With HSE06, we obtain for the H_i-V_N associate in hexagonal gallium nitride (energetically preferred configuration in each charge state) (remark: not checked against measurements) an algebraically smallest eigenvalue of P_ij, the elastic dipole tensor, in the 0 charge state (positive if the crystal expands) of -3.2 eV, an intermediate principal elastic dipole component, charge 0 (sign convention: positive = expansive) of 0.4 eV and an elastic dipole tensor, max. principal value (q = 0, > 0 for expansion) of 10.1 eV.
Calculations on B on Si's site next to interstitial H in beta-Si3N4 (P63/m) (charge -1, spin 1/2, about C1 symmetry, nucleus: N with 1 B at 1.62 Å and 2 Si at 1.73 Å, 2.35 Å from the atom with the most spin) with DD-PBE0 on HSE06 geometries (remark: this charge is never the stable one) yield an isotropic hyperfine parameter A_iso of ¹⁴N of 6.85 MHz, a ¹⁴N anisotropic hyperfine constant b (A∥ = a + 2b) of 4.02 MHz, a quadrupolar coupling constant C_Q for nitrogen-14 of -2.42 MHz and a local spin population from Voronoi analysis of 0.066 electrons.
With r²SCAN, we obtain for Co segregant at the O-terminated Cu(111)/SiO2(0001) coincidence interface (SiO2 as α-quartz) (interfacial solute density of one atom per 0.66 nm², 4:1 surface cells in coincidence at 0°, SiO2 side strained by 2.8% and 2.8%) (remark: this method missed its lab check; an idealized interface, with no sites tried inside the SiO2; the conductor would break within itself first; the bare oxygen-rich face may have a lower form) a change in Griffith work of interfacial separation per solute atom (Rice-Wang, negative if embrittling), solute on the copper fracture surface of 0.22 eV and a segregation-induced change in ideal work of fracture per unit area, solute ending up on the Cu fracture surface of 0.05 J m-2.
With r²SCAN-D4//ωB97X-D3(BJ), we obtain for the abstraction reaction Ga(C2H5)3 + OH → Ga(C2H4)(C2H5)2 + H2O in the gas phase a molar reaction enthalpy Δ_rH at T = 298 K of -124.3 kJ mol⁻¹.